DFT results

* InGaZnO4 (amorphous), O atom (neighbours Zn at 2.07 Å (which has 5 O), In at 2.09 Å (4 O), In at 2.12 Å (5 O), Zn at 2.13 Å (4 O); 2.48 Å from the defect) at an O vacancy holding one H (charge 0; as H on metal; the missing O was bonded to 2 In and 1 Zn; nearest metals In at 2.0 Å, In at 2.0 Å, Zn at 2.2 Å, Ga at 2.9 Å and Ga at 3.0 Å): LAK on r2SCAN geometries (remark: not checked against measurements; a learned potential made the glass; it may ionize in a larger cell; this form is never the stable one in HSE06) isotropic ¹⁷O hyperfine coupling -31.7 MHz, principal ¹⁷O hyperfine value (smallest in size) -21.5 MHz, principal ¹⁷O hyperfine value (middle in size) -22.0 MHz, principal ¹⁷O hyperfine value (largest in size) -51.5 MHz